DFT results

According to SG4, ordered ZnSnAs1.5Sb0.5 (space group No. 5) ((001) in-plane biaxial strain of -1.6%) has an E_strain of 4.230 meV/atom and a ⟨σ_∥⟩ (tension positive) of -1.573 GPa.

According to GGA-PBEsol, ordered Mg0.5Cd0.5S0.5Se0.5 (space group No. 25) ((010) in-plane biaxial strain of +0.8%) has an E_strain of 0.718 meV/atom and a ⟨σ_∥⟩ (tension positive) of 0.657 GPa.

According to HSE, LaCu4In (space group F-43m) (+2% biaxial strain in the (001) plane) has an E_strain of 4.784 meV/atom and a ⟨σ_∥⟩ (tension positive) of 2.164 GPa.

At the PET-MAD-S 1.6 (machine-learned potential) level, SrHgIn2Ge (space group No. 107) ((110) in-plane biaxial strain of -0.8%) shows an E_strain of 0.746 meV/atom and a ⟨σ_∥⟩ (tension positive) of -0.564 GPa.

According to optB88-vdW, CaAgSeCl (space group No. 166) ((0001) in-plane biaxial strain of +3%) has an E_strain of 6.101 meV/atom and a ⟨σ_∥⟩ (tension positive) of 1.458 GPa.

According to PET-MAD-S 1.6 (machine-learned potential), K2Li2ThO4 (space group C2/m) (-1.5% biaxial strain in the (001) plane) has an E_strain of 2.399 meV/atom and a ⟨σ_∥⟩ (tension positive) of -1.655 GPa.

At the PET-MAD-S 1.6 (machine-learned potential) level, ordered Cd0.5Zn0.5S0.5Se0.5 (space group No. 156) ((0001) in-plane biaxial strain of -2.4%) shows an E_strain of 9.260 meV/atom and a ⟨σ_∥⟩ (tension positive) of -2.626 GPa.

At the MEAM (force field) level, rock-salt NbC (space group Fm-3m) (+2% biaxial strain in the (110) plane, other dimensions held) shows an E_strain of 22.25 meV/atom and a ⟨σ_∥⟩ (tension positive) of 14.35 GPa.

At the PET-OMat-S (machine-learned potential) level, scandium monotelluride (ScTe) (space group No. 194) ((0001) in-plane biaxial strain of -0.8%) shows an E_strain of 0.740 meV/atom and a ⟨σ_∥⟩ (tension positive) of -0.573 GPa.

At the r2SCAN+D3(BJ) level, MgAl2Se4 (space group I-42m) (+1.5% biaxial strain in the (001) plane) shows an E_strain of 2.921 meV/atom and a ⟨σ_∥⟩ (tension positive) of 1.234 GPa.

According to rVV10, ordered Mo0.5W0.5Se1.75S0.25 (space group No. 8) (-1% strain applied along the [001] axis) has an E_strain of 1.082 meV/atom and a uniaxial stress σ (positive in tension) of -1.658 GPa.

At the EAM (force field) level, B20 PtAl (space group P213) (+1.6% biaxial strain in the (111) plane) shows an E_strain of 2.273 meV/atom and a ⟨σ_∥⟩ (tension positive) of 1.440 GPa.

At the GGA-PBEsol level, ordered LiMg0.5Zn0.5N (space group No. 160) (under +4.5% shear between [11-20] and [1-100]) shows an E_strain of 5.423 meV/atom and a shear component of the stress tensor of 3.913 GPa.

At the r²SCAN level, fluorite cerium dioxide ((111) in-plane biaxial strain of +1%) shows an E_strain of 1.638 meV/atom and a ⟨σ_∥⟩ (tension positive) of 2.282 GPa.

At the r²SCAN level, WAlO4 (space group No. 12) ((010) in-plane biaxial strain of -1%) shows an E_strain of 3.314 meV/atom and a ⟨σ_∥⟩ (tension positive) of -5.448 GPa.

According to GGA-PBEsol, ordered Cd0.5Mg0.5S0.5Te0.5 (space group No. 25) ((100) in-plane biaxial strain of -1.5%) has an E_strain of 2.948 meV/atom and a ⟨σ_∥⟩ (tension positive) of -1.104 GPa.